Calculated properties

Within PET-OMAD-S+D3(BJ) (machine-learned potential), HgZnS$_2$ (mercury zinc sulfide) (space group P$\bar{3}$m1) is found to have a shear modulus (Hill average) of 13.89 GPa, a Young's modulus (Hill average) of 38.65 GPa and a Poisson's ratio (Hill average) of 0.391.

rock-salt LaSe (space group Fm-3m) was studied in PET-OMAD-S (machine-learned potential), where its shear modulus (Hill average) equals 18.89 GPa, its Young's modulus (Hill average) equals 52.79 GPa, its elastic constant C11 equals 181.2 GPa, its elastic constant C12 equals 37.68 GPa, its elastic constant C44 equals 4.12 GPa and its Poisson's ratio (Hill average) equals 0.397.

Nb$_2$AsP (space group Imm2) was studied in PET-OMAD-S (machine-learned potential), where its shear modulus (Hill average) equals 85.04 GPa and its Young's modulus (Hill average) equals 218.0 GPa.

trihafnium tetranitride (space group Fd$\bar{3}$m) was studied in PBE, where its shear modulus (Hill average) equals 95.00 GPa, its Young's modulus (Hill average) equals 249.3 GPa, its elastic constant C11 equals 319.8 GPa, its elastic constant C12 equals 171.9 GPa and its elastic constant C44 equals 112.3 GPa.